Simulation summary

formula; system; functional; remark; length of the shortest molybdenum–chlorine bond [Å]; length of the longest molybdenum–chlorine bond [Å]; Mo(adsorbate)-O(surface) bond distance [Å]; z − z(top heavy atom of the adsorbate-free surface) [Å]
hydroxylated α-Al₂O₃(0001) (15.3 bridging OH/nm²); "Mo atom (in Cl5Mo; bonded to 5 Cl, and to O of the surface) of reacted MoCl5 (turned into Cl5HMoO (with OH from the slab, with no bond to the surface)), adsorption density 0.73 nm⁻²"; r2SCAN+rVV10; other products may be lower; 2.28; 2.39; 1.90; 2.8